rhombohedral Na3VH6 [R-3, rhombohedral], cell parameters taken from Na3CrH6
functional: DFT-LDA
D(E) averaged from about 0.2 eV below to about 0.2 eV above E_F: 0.687 states/eV per atom
spin polarization around the Fermi energy: 100 %
max. atomic spin moment m_s: 1.658 Bohr magnetons

monoclinic Al3SbS4Se2 [Cm, monoclinic]
functional: LAK
remark: doubtful: it includes the strain energy of another functional's geometry
formation energy: -0.9 eV atom⁻¹

cubic TiOsIrIn [F-43m, cubic]
functional: DFT-LDA
cell volume per atom: 15 Å3/atom

Ga2AlN2As [P3m1]
functional: SOGGA
bulk modulus: 115 GPa

triclinic ordered CuAl0.5In0.5Se0.5S0.5Te [P1, triclinic]
functional: PBEsol+D3
remark: doubtful: it includes the strain energy of another functional's geometry
formation energy: -0.4 eV atom⁻¹

tetragonal BaCuSnGe2 [I4mm, tetragonal]
functional: r²SCAN
cell volume per atom: 23 Å3/atom

rhombohedral Ti2V3Ni [R-3m, rhombohedral]
functional: HSE
calculated bandgap: 0.0 eV

orthorhombic ordered In0.5Al0.5P0.5Sb0.5 [P2221, orthorhombic]
functional: revTPSS
effective mass of electrons: 0.10 m_0